First-principles data

At the r2SCAN+D3(BJ) level, Ga4AlN5 (R3m) shows an enthalpy of formation of -0.88 eV per atom.
According to vdW-DF-cx, Bi2Ca2O2Pb3 (P-4m2) has an enthalpy of formation of -1.02 eV per atom.
According to HSE, AuCa2Zn3 (R-3m) has an enthalpy of formation of -0.37 eV per atom.
According to MACE-MPA-0 (machine-learned potential), AgAlMoNb (P4mm) has an enthalpy of formation of 0.09 eV per atom.